We ran r²SCAN on Nb7Co6 mu phase and found that its niobium 4d density of states at the Fermi energy per eV per niobium atom is 0.89 and its cobalt 3d density of states at the Fermi energy per eV per cobalt atom is 0.77.
When C1 Mg2 Ni4 (I41/amd, #141) is calculated with r²SCAN, the nickel 3d density of states at the Fermi energy per eV per nickel atom is 0.62 and the carbon 2p density of states at the Fermi energy per eV per carbon atom is 0.47.
When Al1 Cr4 Ga1 (Cmmm, #65) is calculated with r²SCAN, the chromium 3d density of states at the Fermi energy per eV per chromium atom is 0.24, the gallium 4s density of states at the Fermi energy per eV per gallium atom is 0.008, the gallium 4p density of states at the Fermi energy per eV per gallium atom is 0.015 and the aluminum 3p density of states at the Fermi energy per eV per aluminum atom is 0.015.
We ran r²SCAN on Ca2 Rh2 Zn15 (R-3m, #166) and found that its calcium 3d density of states at the Fermi energy per eV per calcium atom is 0.55, its rhodium 4d density of states at the Fermi energy per eV per rhodium atom is 0.79 and its zinc 3d density of states at the Fermi energy per eV per zinc atom is 0.009.